Computed values

formula & symmetry & theory & remark & result \\
\hline
Ca2Pd3Ge & R-3m, rhombohedral & RPBE + Boltzmann transport & the same calculation in r2SCAN missed its lab check & phonon-limited electron mean free path at 295 K along the a axis, calculated as ρλ divided by the phonon-limited resistivity 14.2 nm; electron mean free path λ along c at 295 K, from the ρλ product and the phonon-limited resistivity 14.5 nm; current-weighted electron MFP along a at 295 K 15.6 nm; current-weighted electron mean free path along the c axis at 295 K 15.4 nm \\
OsAl & Pm-3m, cubic & RPBE + Boltzmann transport & the same calculation in r2SCAN missed its lab check & electron mean free path λ at 295 K, from the ρλ product and the phonon-limited resistivity 8.15 nm; current-weighted electron mean free path at 295 K 8.64 nm \\